| formula | symmetry | functional | volume [Å³/atom] |
|---|---|---|---|
| SrPt3In2 | P6/mmm | PET-MAD-S 1.6 (machine-learned potential) | 21.0 |
| InGaAl2P2Sb2 | P2 | hybrid DFT (HSE06) | 25.8 |